Bi2Sb2SeS3Te2, atomically thin sheet
functional: HSE06@PBE
calculated VBM–CBM gap: 1.60 eV

AuAsTe2 (space group P3m1), (11-20) slab, film thickness 9.4 Å
functional: DFT-LDA
remark: doubtful
DOS within ~0.2 eV of E_F: 0.124 states/eV per atom

Sn3Si5 (space group P3m1), Mg(Si) (site 3 of 5), 1/20 substitution
functional: GGA-PBE
ΔE_sub: 1.02 eV

Ni4Co3Pt (space group P4/mmm), Cu(Ni) (next to 4 Co, 4 Ni and 4 Pt), dopant: Cu, 25%
functional: GGA-PBEsol
DOS within ~0.4 eV of E_F: 1.198 states/eV per atom
DOS spin polarization near E_F: -63.10 %
net magnetic moment of the simulation cell (spin only): 7.048 Bohr magnetons
max. atomic spin moment m_s: 1.711 Bohr magnetons

WMoO4 (space group Cm)
functional: GGA-PBE
reciprocal of the direction-averaged inverse hole effective mass: 0.494 m_0

TiNb2CN2 (space group P-3m1)
functional: DFT-LDA
remark: doubtful: it includes the strain energy of another functional's geometry
formation energy per atom: -1.40 eV/atom

β-Si3N4 (space group P63/m), (0001) surface, 4.4 Å film
functional: GGA-PBEsol
ionization energy: 5.88 eV

GeGaSbTe4 (space group R3m)
functional: rev-vdW-DF2
atomic volume: 29.0 Å³ per atom